optB86b-vdW run on MnTa2F12 in R-3 finished: volume = 14.2 Å³ per atom
r2SCAN+rVV10 run on RaBa(O2)2 in P2_1/m, No. 11, (201)-oriented surface finished: semilocal ionisation energy = 3.89 eV, semilocal electron affinity = -0.13 eV
DFT-r2SCAN run on MoB6O12 in R-3 finished: mean surface energy of the equilibrium shape = 0.54 J/m², share of the equilibrium shape on its main form of face = 63 %, flatness of the equilibrium shape = 1, elongation of the equilibrium shape = 1.04, sphericity of the equilibrium shape = 0.89, formation energy of a 5 nm particle = -2.325 eV per atom
DFT-r2SCAN run on Lu2Os2O7 in Fd-3m finished: energy above competing phases = 40 meV/atom
r2SCAN for the defects, against the other code's G0W0 band edges run on InAlO3 in P6_3/mmc, No. 194 finished: p-type doping limit above G0W0's valence-band top = 1.36 eV, n-type doping limit below G0W0's conduction-band bottom = -0.54 eV
DFT-r2SCAN run on PrRuGe in P4/nmm, No. 129 finished: density = 8.07 g/cm³, energy above competing phases = -30 meV/atom, states at Fermi level = 0.74 per eV per atom
DFT-HSE06 run on SrPoO3 in P212121 finished: calculated least direct gap = 3.42 eV
DFT-r2SCAN run on LuNiAs in F-43m, No. 216 finished: density = 9.65 g/cm³, energy above competing phases = 123 meV/atom, cohesive energy = 4.94 eV/atom
RPBE run on dicobalt phosphide in Fm-3m, No. 225, (111)-oriented surface finished: adsorption energy of H by RPBE = 0.24 eV, adsorption energy of OH by RPBE = 0.28 eV, adsorption energy of H less that of OH by RPBE = -0.04 eV
DFT-r2SCAN run on TiSi11N16 in Pm, No. 6, (10-2)-oriented surface finished: surface energy = 2.02 J/m²
r2SCAN+rVV10 run on Ba7Ti4O15 in I4/mmm, No. 139 finished: mean surface energy of the equilibrium shape = 0.87 J/m², share of the equilibrium shape on its main form of face = 50 %, elongation of the equilibrium shape = 1
DFT-r2SCAN run on SrCaLaIn5As6 in P3m1, (11-20) surface (remark: on (11−20), N next to Ca and La, H to As and La) finished: energy of NH3's fragments side by side in r2SCAN = -1.11 eV